Calculations on the gas-phase formation of NbHI4 and SiH3SiH2I from NbI5 and Si2H6 via ligand exchange with r²SCAN-D4//ωB97X-D3(BJ) (remark: not checked against measurements) yield a 298 K activation enthalpy for the singlet channel measured from the separated-reactant asymptote of 59.9 kJ mol⁻¹.

With PW6B95-D3(BJ)//ωB97X-D3(BJ), we obtain for the reaction HfCl4(g) + SiHCl3(g) → Hf(SiCl3)Cl3(g) + HCl(g) (remark: not checked against measurements; the saddle lies below the separated products) a 298 K activation enthalpy for the singlet channel measured from the separated-reactant asymptote of 183.4 kJ mol⁻¹.

With ωB97M-V//PBE0-D3(BJ), we obtain for the gas-phase reaction Si(NHtBu)4 → Si(NH2)(NHtBu)3 + Me2C=CH2 (remark: not checked against measurements) a H_TS − H_reactants at 298 K, single step of 277.2 kJ mol⁻¹, a Δ‡G (one step, 298 K, 1 bar) of 278 kJ mol⁻¹, a Δ‡G (one step, 500 K, 1 bar) of 279 kJ mol⁻¹ and a Δ‡G (one step, 700 K, 1 bar) of 280 kJ mol⁻¹.

With ωB97M-V//ωB97X-D3(BJ), we obtain for gas-phase HCl activation by RhH(CO)3 through oxidative addition to yield RhH2Cl(CO)3 (remark: this method missed its lab check on activation energies) a 298 K activation enthalpy for the singlet channel measured from the separated-reactant asymptote of 46.2 kJ mol⁻¹.